[GGA-PBEsol] PbCdSnS3 [#156] (remark: doubtful: two programs disagree under PBEsol): mean electron effective mass = 0.26 m_e
[r²SCAN+D3(BJ)] Mg2SnSiN4 [#121], -1.5% uniaxial strain along [100]: theoretical band gap = 1.90 eV
[PBE0] KRbH2F4 [I422], at 2 GPa: volume = 14.0 Å³/atom
[HSE] CaYCuAl [#216]: elastic constant C44 = 44.72 GPa, Poisson's ratio (Hill average) = 0.271, longitudinal speed of sound in a polycrystal = 4.819 km/s, transverse speed of sound in a polycrystal = 2.703 km/s, elastic Debye temperature = 312.2 K
[evGW@r²SCAN] In3GaP3As [#8], +2.4% biaxial strain in the (001) plane: theoretical band gap = 0.89 eV
[GGA-PBEsol] V5W3 [#65]: density of states within about 0.2 eV of the Fermi level = 1.097 states/eV per atom
[r²SCAN] HfRuIrAl [#216]: shear modulus (Hill average) = 131.8 GPa, Young's modulus (Hill average) = 333.0 GPa, elastic constant C11 = 419.8 GPa, elastic constant C12 = 141.5 GPa, elastic constant C44 = 127.2 GPa
[TM] LiPd2Au9 [#164]: density of states within about 0.4 eV of the Fermi level = 0.327 states/eV per atom
[LDA] Mg3STe2 [#44]: hole mass (harmonic mean over directions) = 0.668 m_e
[PBEsol+DMFT] Zr2Co2FeNi [#12]: largest lasting moment of a d shell in the paramagnet = 1.250 μB, largest instantaneous moment of a d shell = 2.111 μB, mass enhancement of the quasiparticles = 2.031
[GGA-PBEsol] A15 Cr3Pt [#223]: bulk modulus = 285 GPa
[HSE] Sr2IrCd [Cm], +2.25% biaxial strain in the (001) plane: theoretical band gap = 0.00 eV
[GGA-PBEsol] MgB [R-3m]: volume = 12.5 Å³/atom
[PET-MAD-S 1.6 (machine-learned potential)] ordered Sc0.5Ga0.5N [#8]: lowest optical phonon at the zone centre (negative if imaginary) = 135.7 cm⁻¹
[vdW-DF-cx] Lu2SbTe [R3m]: volume = 27.3 Å³/atom
[PET-OMat-S (machine-learned potential)] GeNb2SiSb2 [#115]: volume = 19.0 Å³/atom